DFT results

compound & space group & system & functional & lowest Γ-point phonon frequency excluding acoustic modes (imaginary reported as negative) [cm^-1] \\
\hline
WP2 & Cmc21 & +2% biaxial strain in the (100) plane & MACE-MPA-0 (machine-learned potential) & 86.71 \\
SC16 gallium(III) arsenide & Pa$\bar{3}$ & biaxially strained by +1.5% in the (111) plane & bond-order (force field) & 61.18 \\